Q: What does r2SCAN on r2SCAN+rVV10 geometries give for a Hf atom (in Cl2HHfO; bonded to O and 2 Cl, and to 3 O of the surface) of the adsorbed product of the step O-HfCl3* + H2O → O-HfCl2(OH)* + HCl (earlier: HfCl4 binds at O-H and loses Cl as HCl) on hydroxylated monoclinic HfO2(001), with 7.6 bridging OH per nm² (coverage 0.95 per nm²) (remark: the product may have lower forms)?
A: The atoms-in-molecules (AIM) charge on Hf in the ground state is 2.58 e, the Bader charge of Hf with the core hole (hole charge included) is 2.68 e and the increase in the adsorbate's Bader electron population with the core hole (an overestimate of the charge transfer) is 0.42.